hexagonal V2AlN [P6_3/mmc], (11-20) surface, 4.3 Å film
functional: PET-OMat-S (machine-learned potential)
surface energy: 2.22 J/m²